First-principles data

Crystal, System, Theory, Remark, "Modification-induced vacuum level shift, measured against the potential deep inside the slab [eV]"
"S-covered Ge(100) at 9.4 S atoms/nm², starting from the clean p(2×2) buckled-dimer surface", 1.28 nm² surface cell, RPBE//r²SCAN+rVV10, "a rebuilt layer, which a real surface needn't reach; r2SCAN+rVV10 missed its lab check on level shifts", 1.30
"restructured low-cristobalite SiO2(101) carrying NH2, after uptake of 1.2 HF nm⁻²", 1.63 nm² surface cell, HSE06//r²SCAN+rVV10, "the surface is metastable, as it has a lower form", 0.35
"diamond(111), with one H on each top C atom, after adsorbing 6.8 HF per nm²", 0.88 nm² surface cell, rev-vdW-DF2//r²SCAN+rVV10, "a rebuilt layer, which a real surface needn't reach; r2SCAN+rVV10 missed its lab check on level shifts", 0.89
"4H-SiC(000-1), with one H on each top C atom, after adsorbing 1.0 O per nm²", 0.98 nm² cell, HSE06//r²SCAN+rVV10, "a rebuilt layer, which a real surface needn't reach; on the hexagonally stacked one of this polytype's two terraces; r2SCAN+rVV10 missed its lab check on level shifts", 0.42